DFT results

1. clean (110)-oriented RuAl surface, Si atom (bonded to 4 F, and to 2 Ru of the surface) of intact adsorbed SiF4, coverage 1.00 × 10¹⁴ cm⁻²: PBEsol ΔSCF on r2SCAN+rVV10 geometries (remark: not checked against measurements; partly dissociated, with a bond stretched by over 18%; at best metastable, as a reacted form is lower) core-level Si 2p3/2 binding-energy shift (relative to Si bonded to 4 F in gaseous SiF4, after adding the adsorbate-free surface's work function) -5.04 eV
2. amorphous Al$_2$O$_3$ with 7.2 OH groups/nm², Si atom (in C3H9Si; bonded to 3 C, and to O of the surface) of reacted SiMe3Cl (split into C3H9Si (on O) and Cl (with no bond to the surface)), coverage 0.90 × 10¹⁴ cm⁻²: PBEsol ΔSCF on r2SCAN+rVV10 geometries (remark: not checked against measurements; one small patch, and a learned potential made the glass; the surface is metastable, as it has a lower form; other products may be lower) core-level Si 2p3/2 binding-energy shift (relative to Si bonded to 3 C and Cl in gaseous SiMe3Cl) -1.27 eV
3. α-cristobalite SiO2(101) with 4.9 single silanols per nm², Si atom (in C3H8Si; bonded to 3 C, and to O of the surface) of the adsorbed product of the step O-SiMe3* + H → O-SiMe2(CH2)* + H2 (earlier: SiMe3(NMe2) binds at O-H and loses NMe2 as HNMe2), coverage 0.61 per nm²: PBEsol ΔSCF on r2SCAN+rVV10 geometries (remark: not checked against measurements; the product may have lower forms) core-level Si 2p3/2 binding-energy shift (relative to Si bonded to N and 3 C in gaseous SiMe3(NMe2)) 0.75 eV
4. bare (110)-oriented molybdenum surface, Si atom (in ClSi; bonded to Cl, and to 4 Mo of the surface) of reacted SiCl4 (split into ClSi (on Mo) and 3 × Cl (on Mo)), coverage 0.89 × 10¹⁴ cm⁻²: RPBE ΔSCF on r2SCAN+rVV10 geometries (remark: not checked against measurements; other products may be lower) core-level Si 2p3/2 binding-energy shift (relative to Si bonded to 4 Cl in gaseous SiCl4, after adding the adsorbate-free surface's work function) -6.28 eV